DFT results

With r2SCAN, we obtain for ZnSe (F-43m) with 6.25% of the Se atoms replaced by As (1.4×10²¹ cm⁻³) (periodic array of neutral dopants, at the undoped r2SCAN lattice, no spin-orbit coupling) (remark: the same calculation in HSE06 missed its lab check) a rigid-band blue shift of the absorption edge of the undoped host at the same hole density of 0.428 eV, a plasma effective mass of holes (undoped host, rigid bands, same carrier density) of 0.717 m_0 and a rigid-band unscreened plasma energy of the pristine host at equal hole density of 1.63 eV.
With rev-vdW-DF2//r²SCAN+rVV10, we obtain for the reaction C2H4(g) → C2H4* (addition to dangling bonds; one C atom bonds to the bare site) at a bare Si atom on otherwise H-terminated 3C-SiC(001)-(2×1) surface (a neighbouring Si bears H, 1.52 nm² cell) (remark: not checked against measurements) a reactant adsorption energy (negative if bound) of -0.19 eV and a reaction energy from separated reactants to product of -0.64 eV.